Calculated properties

Crystal, Symmetry, Case, Theory, Remark, Result
CaCoGe, P4/nmm, -, HSE12s, -, lowest q = 0 optical phonon frequency ν_opt (minus sign if imaginary) 150.6 1/cm
InAlSbAs, P3m1, -, r2SCAN meta-GGA, -, "second-order elastic constant C13 27.44 GPa; second-order elastic constant C33 120.5 GPa; second-order elastic constant C44 23.80 GPa; Poisson's ratio (Voigt–Reuss–Hill average) 0.275; calculated Vickers hardness (empirical relation) 4.512 GPa; speed of sound (longitudinal, polycrystalline) 4.454 km s⁻¹"
Fe6GaGe2, P-62m, -, MACE-MPA-0 (machine-learned potential), -, B0 153 GPa
CuAg2Sn4, C2/m, -, PET-OMat-S (machine-learned potential), -, average volume per atom 23 Å^3/atom
Zr₂MoGe₂Si₄, C2, 6 GPa, GGA-PBEsol, -, average volume per atom 15 Å^3/atom
calcium pyrotantalate (Ca₂Ta₂O₇), Fd-3m, +1% strain applied along the [110] axis, MVS, -, hole effective mass (harmonic mean over directions) 1.718 m_0
Co3Si, Fm-3m, on the lattice of Ru3Si, GGA-PBEsol, -, net magnetization 1.1 μB/atom
CH3N3O2Se, P-1, -, r²SCAN+D3(BJ)-ATM, without LO-TO splitting, maximum zone-center phonon frequency (no LO-TO splitting) 3183 1/cm
BaNi₂Sb₂, I4/mmm, -, GGA-PBEsol, -, calculated density 7.534 g/cm^3; mean nearest-neighbour (NN) spacing 2.721 angstrom; lattice parameter a 4.476 angstrom; c-axis lattice parameter 10.96 angstrom; average of the 18 shortest interatomic distances from the Ba site 3.579 angstrom
Mg₆TiSe₈, Fm-3m, -, PBEsol+U, -, theoretical Eg^dir 1.670 eV
lead(II) iodide (PbI₂), -, two-dimensional (2D) nanosheet, WC, -, hole effective mass (harmonic mean over directions) 1.137 m_0
Co₅Ni₂Si₂Ge₂, P3m1, +1% strain applied along the [11-20] axis, GGA-PBEsol, -, density of states within about 0.4 eV of the Fermi energy 0.931 states/eV per atom; DOS spin polarization near EF -3.71 %; largest local spin magnetic moment μ_spin 0.118 Bohr magnetons; E_strained − E_unstrained 0.632 meV atom⁻¹; uniaxial stress σ (positive in tension) 1.834 GPa
ScPt₅, P6/mmm, -, vdW-DF-cx, -, density of states within about 0.2 eV of the Fermi energy 0.758 states/eV per atom
KBrF₂, R-3m, -, HSE06 hybrid DFT, -, theoretical energy band gap 4.4 eV
Pt₅Pd₃, R-3m, -, SevenNet-0 (machine-learned potential), -, "second-order elastic constant C44 42.83 GPa; Poisson's ratio (Voigt–Reuss–Hill average) 0.390; speed of sound (longitudinal, polycrystalline) 3.992 km s⁻¹; polycrystalline transverse sound velocity 1.694 km s⁻¹; Debye temperature from elastic wave velocities 228.2 K"
CS2, Pbcn, at 2 GPa, optB88-vdW, -, me* 1.02 m_0